Simulation summary

crystal	space group	method	formation energy [eV per atom]
MgTbNi	Cmcm	DFT-r2SCAN	-0.25
Sr3Zn3Ga	P-1	PET-MAD-S 1.6 (machine-learned potential)	-0.31
TiNiCo6	Fm-3m	DFT-PBEsol	-0.07
AgIn2Te3I	Cm	DFT-PBEsol	-0.31